Computed values

CuInP$_{2}$S$_{6}$-structured CuInP$_{2}$S$_{6}$ in the monolayer limit (at +1% biaxial strain, uniform polarization reversal at fixed lattice, at the transition state) was studied in r2SCAN+rVV10 (remark: not checked against measurements), where its shortest In–S interatomic distance for In with 6 neighbours equals 2.59 angstrom, its max. In-S distance (In CN = 6) equals 2.79 angstrom, its shortest Cu–S interatomic distance for Cu with 6 neighbours equals 2.32 angstrom and its max. Cu-S distance (Cu CN = 6) equals 3.27 angstrom.
Within ωB97X-D3(BJ), gaseous In(SH)3⁺ (doublet, cation of: tris(sulfanyl)indium) is found to have a shortest central atom–ligand distance d(In–S) of 2.292 angstrom, a maximum centre-to-ligand In–S distance of 2.429 angstrom, a minimum bond angle θ(S–In–S) of 74 deg and a maximum S–In–S valence angle of 145 deg.
an α-In$_{2}$Se$_{3}$-structured In$_{2}$S$_{3}$ single layer (at -1% biaxial strain, uniform polarization reversal at fixed lattice, at the transition state) was studied in r2SCAN+rVV10 (remark: not checked against measurements), where its shortest In–S interatomic distance for In with 4 neighbours equals 2.40 angstrom, its max. In-S distance (In CN = 4) equals 2.52 angstrom, its shortest In–S interatomic distance for In with 6 neighbours equals 2.51 angstrom and its max. In-S distance (In CN = 6) equals 2.91 angstrom.